Computed values

| Formula | Symmetry | Case | Functional | EA [eV] | observed |
|---|---|---|---|---|---|
| A-type Y₂O₃ | P3̄m1, no. 164 | (112̄0) slab, 5.5 Å film | DFT-LDA | 2.06 | Y2O3 (Ia-3): electron affinity 1.84 eV |